MoP (space group P-6m2), free-standing 1.11 nm thick (0001) film, 7 atomic layers, both faces Mo-terminated, with 5.5 O atoms/nm² adsorbed in an ordered layer on the top face, 300 K, current along [11-20] by RPBE on rescaled r²SCAN geometries (remark: not checked against measurements) => ballistic conductance per unit width 7.39 G₀/nm, ballistic conductance per unit cross-sectional area 0.512 ×10¹⁵ S/m², ratio of ballistic conductance per cross-sectional area to that of the bulk 0.847, σ/σ_bulk (same constant τ) 0.373, ballistic conductance ratio G/G_clean (same crystallographic direction) 0.801
cubic cobalt monoaluminide (space group Pm-3m), free-standing 0.71 nm thick (100) film, 5 atomic layers, Al-terminated on both sides, T = 300 K, transport along [010] by PBEsol (remark: not checked against measurements) => ballistic conductance per unit width 7.56 G₀/nm, ballistic conductance per unit cross-sectional area 0.830 ×10¹⁵ S/m², ratio of ballistic conductance per cross-sectional area to that of the bulk 1.71, σ/σ_bulk (same constant τ) 1.70, relative contribution of the majority spin channel to the total ballistic conductance 72 %
RhAl (space group Pm-3m), free-standing 1.47 nm thick (110) film, 7 atomic layers, 300 K, current along [001] by PBEsol on rescaled r²SCAN geometries (remark: not checked against measurements) => ballistic conductance per unit width 11.2 G₀/nm, ballistic conductance per unit cross-sectional area 0.588 ×10¹⁵ S/m², ratio of ballistic conductance per cross-sectional area to that of the bulk 1.22, σ/σ_bulk (same constant τ) 1.05
cubic cobalt metal (space group Fm-3m), free-standing 0.49 nm thick (110) film, 4 atomic layers thick, [001] transport direction, T = 300 K by PBEsol (remark: not checked against measurements) => ballistic-limit G/W (chemical potential shift Δμ = -0.2 eV) 9.05 G₀/nm, ballistic-limit G/W (chemical potential shift Δμ = -0.1 eV) 9.31 G₀/nm, ballistic-limit G/W (chemical potential shift Δμ = +0.1 eV) 8.67 G₀/nm, ballistic-limit G/W (chemical potential shift Δμ = +0.2 eV) 9.65 G₀/nm